Calculated properties

amorphous indium gallium oxide with an atomic In:Ga ratio of 2:1, Ga atom (with a share of the trapped electrons; neighbours O at 1.83, 1.86 and 1.91 Å; nearest metal In at 2.64 Å; 3.37 Å from the defect) at interstitial H (charge -1; as a hydroxyl; nearest metals In at 2.6 Å, In at 2.8 Å, In at 2.8 Å, In at 2.8 Å and Ga at 2.8 Å)
functional: r2SCAN ΔSCF
remark: not checked against measurements; a learned potential made the glass; metals trap two of the electrons, and in HSE06 such forms are almost never as stable as charge +1; includes a lasting rearrangement of the glass; without the cell's charged background, about 0.2 eV higher per unit of positive charge
ΔBE(Ga 2p) relative to the Ga mean in the defect-free film: -0.18 eV

Ni3Si (Pm-3m), He migration by the interstitial mechanism, under 1 bar of He, as if the solution stayed dilute and no compound formed
functional: r2SCAN + harmonic transition-state theory
remark: not checked against measurements
log10 P (permeability in atoms/m/s, T = 100 °C): -59.2
log10 P (permeability in atoms/m/s, T = 400 °C): -25.2
log10 P (permeability in atoms/m/s, T = 800 °C): -9.5

baddeleyite-type hafnium oxide, Al<sub>Hf</sub>–Sn<sub>Hf</sub> pair, charge 0, spin 1/2, about C1 symmetry, nucleus: Al with 6 O at 1.85 to 2.11 Å, part of the defect, 2.11 Å from the atom with the most spin
functional: DD-PBE0 on HSE06 geometries
remark: a lower, rearranged state exists
²⁷Al C<sub>Q</sub>: 6.40 MHz
Voronoi spin population of the atom: -0.007 electrons

protonolysis reaction Ta(CH<sub>3</sub>)<sub>3</sub>(NH<sub>2</sub>)Cl(g) + NH<sub>3</sub>(g) → Ta(CH<sub>3</sub>)<sub>3</sub>(NH<sub>2</sub>)<sub>2</sub>(g) + HCl(g)
functional: ωB97X-D3(BJ)
S(TS) − S(separated reactants) at 298 K and 1 bar on the singlet spin surface: -156.4 J/(mol K)
ZPE correction to the singlet barrier height measured from the isolated reactants: -7.3 kJ mol⁻¹

4H-silicon carbide, P<sub>Si</sub>–S<sub>C</sub> pair, lowest-energy configuration for each charge state
functional: DFT (r2SCAN)
remark: the pair may not be bound; not checked against measurements
triple donor level (+3/+2) above E<sub>v</sub>: 0.85 eV
∂(ε(+3/+2) − E<sub>VBM</sub>)/∂P: 6 meV/GPa
pressure coefficient of the depth of the (+3/+2) charge transition level below the conduction band edge: -4 meV/GPa

SiH<sub>3</sub>SiH<sub>2</sub> adsorbate on tetragonal WSi<sub>2</sub>(112) (Si termination) precovered with N(CH<sub>3</sub>)<sub>2</sub> at 4.0 nm⁻², 1.24 nm² of surface per periodic cell
functional: r2SCAN+rVV10//rev-vdW-DF2
remark: the same calculation in rev-vdW-DF2 missed its lab check on clean surfaces
formation energy with SiH<sub>4</sub>(g) and H<sub>2</sub>(g) as reference states: -0.51 eV
ΔE<sub>ads</sub> relative to the clean surface (positive = weaker adsorption): 0.50 eV

clean Ru(0001) surface, Hf atom (bonded to O and 7 C, and to 3 Ru of the surface) of intact adsorbed Hf(MeCp)2Me(OMe), adsorption density 0.63 nm⁻²
functional: r2SCAN ΔSCF on r2SCAN+rVV10 geometries
remark: not checked against measurements; partly dissociated, with a bond stretched by over 18%; at best metastable, as a reacted form is lower; less sure for a transition metal in a compound
core-level Hf 4f7/2 binding-energy shift (relative to Hf bonded to O and 11 C in gaseous Hf(MeCp)2Me(OMe), after adding the adsorbate-free surface's work function): -0.26 eV
initial-state part of the Hf 4f7/2 shift (relative to Hf bonded to O and 11 C in gaseous Hf(MeCp)2Me(OMe), after adding the adsorbate-free surface's work function): 2.09 eV
final-state (screening) part of the Hf 4f7/2 shift (relative to Hf bonded to O and 11 C in gaseous Hf(MeCp)2Me(OMe), after adding the adsorbate-free surface's work function): -2.35 eV

amorphous gallium zinc oxide with an atomic Ga:Zn ratio of 1:2, O atom (neighbours Ga at 1.86 Å (which has 4 O), Ga at 1.91 Å (3 O), Zn at 1.99 Å (4 O); 2.02 Å from the defect) at an O vacancy (charge 0; the missing O was bonded to 1 Ga and 3 Zn; nearest metals Ga at 1.4 Å, Zn at 2.0 Å, Zn at 2.4 Å, Zn at 2.5 Å and Ga at 3.4 Å)
functional: LAK with a full core hole on r2SCAN geometries
remark: such values missed their lab check; a learned potential made the glass; includes a lasting rearrangement of the glass
O K-edge XAS onset shift vs. the same atom in the defect-free structure: -0.62 eV
O K-edge NEXAFS centroid shift referenced to the same atom without the defect: -0.26 eV

Na monomer on Ir(100)
functional: r2SCAN+rVV10
nearest Ir neighbor distance at the minimum-energy binding site: 3.08 angstrom
adatom height at the lowest-energy site, relative to the outermost atom of the clean surface: 2.41 angstrom
Bader charge in the most favourable adsorption site: 0.86 e
absolute Hirshfeld spin moment of the adatom at its most stable site: 0.00 μ_B

α-Al<sub>2</sub>O<sub>3</sub> (0001) (hydroxylated, bridging OH: 15.3 nm⁻²), surface O atom (bonded to H and 2 Al, and to Mg of the adsorbate; level with the adsorbate-free surface's top heavy atom; one of 3 alike) beside intact adsorbed Mg(EtCp)2, adsorption density 0.73 nm⁻²
functional: r2SCAN on r2SCAN+rVV10 geometries
remark: partly dissociated, with a bond stretched by over 18%
Bader charge on O in the ground state: -1.49 e
Q<sub>Bader</sub> of O (final state, incl. core-hole charge): -0.94 e
spread of the O 1s initial-state shifts across like atoms (highest minus lowest): 0.31 eV

reaction Cu(P(CH3)3)Cp(g) + 1/2 HCHO(g) → Cu(s) + CpH(g) + P(CH3)3(g) + 1/2 CO(g)
functional: ωB97M-V with measured sublimation enthalpies
remark: this method missed its lab check
enthalpy change of the reaction at 298 K: -0.23 eV

polar orthorhombic (Pca21) Hf<sub>0.5</sub>Zr<sub>0.5</sub>O<sub>2</sub> with Y on 6.25% of the cation sites and H on 3.12% of the anion sites, fully relaxed, one Hf<sub>15</sub>Zr<sub>15</sub>Y<sub>2</sub>O<sub>62</sub>H<sub>2</sub> SQS, uniform shift-across (SA) switching path through Pbcm, O passing through the cation planes
functional: r2SCAN+rVV10
volume per cation at the transition state: 32.99 Å3
calculated E<sub>g</sub> (at the transition state): 4.72 eV

interstitial O atom near the interface of a SiO<sub>2</sub> layer on Si(110), 0.9 Å into the amorphous SiO2 from interface 2, bonded to 2 Si at charge 0
functional: HISS
remark: one site in one model; shallow levels aren't counted; the defect moves or rebonds away from this site
stable charge q for E<sub>V</sub> ≤ E<sub>F</sub> ≤ E<sub>C</sub> of Si: 0.00 e

reaction MoH2Cp2* → MoHCp2* + H* on Si-terminated tetragonal MoSi2(112) precovered with 3.6 N(CH3)2 per nm², 1.65 nm² of surface per periodic cell
functional: rev-vdW-DF2
remark: this method missed its lab check on clean surfaces' barriers
activation energy from the adsorbed reactant: 0.73 eV

reaction Al(CH3CH(CH2)CH3)3I* + Cu* → Al(CH3CH(CH2)CH3)2I* + Cu(CH3CH(CH2)CH3)* on Al/Cu-terminated η2-CuAl(001) (axes b < c < a)
functional: rev-vdW-DF2
remark: DFT didn't follow the whole path
Al-C separation at the saddle point for the dissociating bond: 2.29 angstrom
carbon-copper distance in the activated complex (bond being formed): 3.19 angstrom
modulus of the imaginary harmonic frequency of the transition structure on a rigid slab: 273 1/cm
net Bader charge of the adsorbate at the transition state: -1.57 e
ZPE correction to E<sub>a</sub>,fwd: -0.02 eV

SiF<sub>2</sub>I<sub>2</sub> adsorbed on the Co/Si-terminated CoSi<sub>2</sub>(110) surface
functional: RPBE//rev-vdW-DF2
remark: the same calculation in rev-vdW-DF2 missed its lab check
adsorption energy E<sub>ads</sub> (negative = bound): 0.13 eV
formation energy with HF(g), SiH<sub>4</sub>(g), HI(g) and H<sub>2</sub>(g) as reference species: -3.24 eV